Compound & Symmetry & System & Theory & Remark & Theoretical smallest direct gap [eV] \\
\hline
GeSi$_{5}$ & No. 44 & uniaxial strain ε = +2% along [001] & HSE06 & - & 1.730 \\
ordered AlAs$_{0.6}$Sb$_{0.4}$ & No. 160 & - & PBE0 & - & 2.007 \\
BaRhO$_{6}$I & No. 149 & strained +2.25% in shear between [11-20] and [0001] & PBEsol & - & 1.521 \\
Mg$_{2}$Zn$_{2}$S$_{3}$Te & No. 156 & at 6 GPa & PBEsol & doubtful: the gap is so narrow that the bands may be crossed or inverted & 0.099 \\